Al6S7 (space group P21/m)
functional: GGA-PBEsol
density ρ: 2.775 g/cm3
nearest-neighbor distance averaged over all atoms: 2.390 Å
lattice parameter along the a axis: 8.320 Å
lattice constant b: 3.552 Å
unit-cell parameter c: 15.92 Å
lattice angle β of the conventional cell: 100.7 deg

PbSn2Se3(11-20) slab (space group P-3m1), film 4.2 angstroms in thickness
functional: HSE
calculated direct band gap: 1.941 eV

SrMgO2 (space group Pnma), (001) surface, 16.3 Å film
functional: PBE0@PBE
calculated direct band gap: 5.155 eV

HfVO4 (space group I-4m2)
functional: rSCAN
remark: doubtful
DOS within ~0.4 eV of EF: 0.429 states/eV per atom
near-EF spin polarization: 99.71 %

BaCu2Ga (space group R-3m), (11-20) surface, 4.3 Å film
functional: GGA-PBE
WF: 2.89 eV

Al4P3As (space group R3m), In substituting for Al (site 3 of 4), 1 in 16
functional: PBE0@PBE
calculated widest DOS gap near the Fermi level EF: 2.726 eV
calculated occupied-unoccupied gap: 2.726 eV

Pd6TeSe5 (space group R32)
functional: GGA-PBEsol
density ρ: 8.741 g/cm3
nearest-neighbor distance averaged over all atoms: 2.613 Å
lattice parameter along the a axis: 6.724 Å
unit-cell parameter c: 16.90 Å
average distance from Se to its 6 nearest neighbors: 2.638 Å
average distance from Te to its 6 nearest neighbors: 2.698 Å

Ba2Pd4BiAs3 (space group I4mm)
functional: r²SCAN
density ρ: 7.911 g/cm3
nearest-neighbor distance averaged over all atoms: 2.752 Å
lattice parameter along the a axis: 6.280 Å
unit-cell parameter c: 12.07 Å
average distance from As to its 6 nearest neighbors: 2.716 Å
average distance from Bi to its 6 nearest neighbors: 2.860 Å

monoclinic hafnium oxide, substitutional lanthanum on the hafnium site, 1-in-8 replacement
functional: GGA-PBE
calculated widest DOS gap near the Fermi level EF: 4.005 eV
calculated occupied-unoccupied gap: 0.000 eV
lab value: undoped HfO2 (monoclinic, P21/c): band gap = 6.0 eV (approximate)

Sc5InN6 (space group P2/m), substitutional carbon on the nitrogen site (site 3 of 4), 1-in-12 replacement
functional: GGA-PBEsol
remark: doubtful: it includes the strain energy of another functional's geometry
substitution energy E_sub: 4.09 eV

TaWS4 (space group Cm), two-dimensional structure, 1 ML
functional: vdW-DF-cx
remark: doubtful: it includes the strain energy of another functional's geometry
formation energy from the elements: -1.06 eV per atom

B2 NiAl (space group Pm-3m), (110) surface, 8.2 Å film
functional: EAM (force field)
surface energy σ: 1.88 J/m2

Hf2SnS6 (space group C2/m)
functional: rSCAN
electron band mass: 0.60 m0

PbFCl-type zirconium oxysulfide, substitutional lutetium on the zirconium site, 1-in-8 replacement
functional: r²SCAN
substitution energy E_sub: 0.71 eV

Li2VAlO4 (space group Pmmn)
functional: GGA-PBEsol
cell volume per atom: 9.7 Å^3/atom

CoNiAl2(100) slab (space group P21), film 9.1 angstroms in thickness
functional: MEAM (force field)
surface energy σ: 1.53 J/m2

α-silicon nitride (space group P31c), substitutional sulfur on the nitrogen site (site 4 of 4), 1-in-16 replacement
functional: mBJ
remark: doubtful
total spin magnetic moment of the cell: 1 μ_B

InGaAl2Sb2As2 (space group Pm)
functional: HSE06@PBE
calculated band-gap energy: 0.72 eV

TiHf3NbC5 (space group Cm), neutral titanium-on-hafnium antisite defect (site 1 of 3), 30 atoms per supercell
functional: SCAN
DOS within ~0.4 eV of EF: 0.204 states/eV per atom

PbSn3O4 (space group Amm2)
functional: r²SCAN+rVV10
calculated direct band gap: 1.905 eV

rock-salt tin telluride (space group Fm-3m)
functional: GGA-PBEsol
lattice parameter along the a axis: 6.279 Å
density ρ: 6.607 g/cm3
nearest-neighbor distance averaged over all atoms: 3.140 Å
average distance from Sn to its 6 nearest neighbors: 3.140 Å
lab value: a = 6.303 Å (rock salt, 300 K), density = 6.45 g/cm³ (298 K)

hexagonal zinc sulfide(10-10) slab, film 9.7 angstroms in thickness
functional: HSE
calculated direct band gap: 3.651 eV
lab value: bulk ZnS (2H, P63mc): band gap = 3.91 eV (2 K, gap at Gamma)

K2LiP (space group Cmcm)
functional: GGA-PBE
density ρ: 1.676 g/cm3
nearest-neighbor distance averaged over all atoms: 2.868 Å
lattice parameter along the a axis: 9.920 Å
lattice constant b: 7.902 Å
unit-cell parameter c: 5.871 Å
average distance from P to its 2 nearest neighbors: 2.400 Å

CrPI (space group R3m), two-dimensional structure, 4-layer
functional: rev-vdW-DF2
remark: doubtful
WF: 4.58 eV